Calculated properties

Formula & Space group & Case & Method & Remark & Result \\
\hline
Mn5Fe7Pd2Ni2 & Pm, No. 6 & neutral Ni vacancy (next to 8 Fe and 4 Mn), 32-atom simulation cell & PBEsol & doubtful & average outward movement of the atoms coordinating the defect site -0.033 Å; displacement d_max of the most displaced host atom 0.147 Å \\
Ti6RuAlC4 & P-6m2 & neutral Ru-on-Ti antisite (site 1 of 3), 48-atom cell & r²SCAN & - & average outward movement of the atoms coordinating the defect site 0.015 Å; displacement d_max of the most displaced host atom 0.059 Å \\
Ir2CoZn & R3m, No. 160 & (11-20) face, thickness t = 6.7 Å & PBEsol & - & electronic DOS in a window of about ±0.2 eV centered on the Fermi energy 1.157 states/eV per atom; spin polarization around the Fermi energy -18.65 %; highest spin moment of any atom 1.775 μB \\
SrRhZn & P4/nmm & - & r²SCAN & - & ΔEf -0.41 eV per atom \\